Q: What does r2SCAN+rVV10 give for gamma-Cl2Pd?
A: The calculated band gap is 0.77 eV.

Q: What does rVV10 give for triclinic C12H10I2CdN2O4 (P-1)?
A: The bulk modulus is 13 GPa.

Task: estimate the r2SCAN meta-GGA result for orthorhombic CuMnSc2Sn4 (Amm2).
Answer: calculated band gap 0.00 eV

Q: What does r2SCAN meta-GGA give for monoclinic As4HfNi4Zr2 (Pm)?
A: The density is 8.444 g/cm³, the mean distance to the nearest neighbour is 2.460 Å, the lattice constant a is 6.432 Å, the lattice constant b is 3.806 Å, the lattice constant c is 7.193 Å and the β of the conventional cell is 90.13 °.

Q: What does SOGGA11 give for orthorhombic Ca3MgZn3 (Imm2) (remark: doubtful: it includes the strain energy of another functional's geometry)?
A: The formation energy is -0.19 eV per atom.

Task: estimate the DD-r2SCANH result for ScZrNO2 (I212121) (at 8 GPa).
Answer: calculated band gap 3.74 eV

Task: estimate the DD-r2SCANH result for cubic Ba3O6W (Fm-3m) (15 GPa).
Answer: calculated band gap 4.71 eV

Q: What does r2SCAN meta-GGA give for Ge2N2O (Cmc21)?
A: The hole mass (harmonic mean over directions) is 1.397 m_e.

Task: estimate the r2SCAN meta-GGA result for tetragonal CdNi2Ta (P4/mmm).
Answer: formation energy -0.12 eV per atom

Task: estimate the HSE06 hybrid DFT result for Pb2MgSnS4 (R-3m).
Answer: calculated band gap 0.52 eV

Task: estimate the HSE12 result for cubic IrRh7 (Fm-3m).
Answer: lowest optical phonon at the zone centre (negative if imaginary) 127.9 cm⁻¹

Task: estimate the RS-DDH result for ScAlO3 (P21/m).
Answer: calculated band gap 8.01 eV

Q: What does DFT (PBEsol) give for tetragonal AlMn2V3 (P4/mmm)?
A: The volume is 12.3 Å³ per atom.

Q: What does DFT (PBEsol) give for triclinic Ba2Cd2Cu2Te5 (P1)?
A: The hole mass (harmonic mean over directions) is 0.343 m_e.

Task: estimate the GFN1-xTB (tight binding) result for orthorhombic HfN8Ti6Zr (Fmmm) (under +3% shear between [100] and [010]).
Answer: energy relative to the unstrained cell 2.838 meV/atom and shear stress 3.198 GPa

Q: What does HSE06 hybrid DFT give for tetragonal FeO6Sr2Ta (P4/mmm) ((001) in-plane biaxial strain of +3%)?
A: The magnetic moment is 0.50 μB per atom.